InN0.022Sb0.978 (F-43m), randomly substituted solid solution / r²SCAN+rVV10 / enthalpy of mixing: 16.5 meV/atom / solid-solution interaction parameter W: 1.519 eV per shared site / mass per unit volume: 5.71 g/cm3 / relative volume deviation from Vegard's law: -0.2 %
hexagonal La2O3 (P-3m1), N on O's site next to interstitial H / HSE (remark: the host may rearrange around N_O–H_i(+2); the host may rearrange around N_O(+1)) / E_bind ((N_O-H_i) (q = +2) from N_O (q = +1) + H_i (q = +1), positive = bound): 0.52 eV
CuMn3O8 (R-3m) / r²SCAN+U+rVV10 / E_exf: 22.3 meV Å⁻² / exfoliation energy: 53 meV/atom / Fermi-level DOS of the isolated layer: 0.15 per eV per atom / energy overlap between the valence and conduction bands of a single layer: 0.07 eV
Ga3AlP4 (P-43m), Ho_Ga, in the growth environment that most promotes this defect / r²SCAN with HSE06 band edges / defect formation energy E^f for a mid-gap Fermi level: 2.37 eV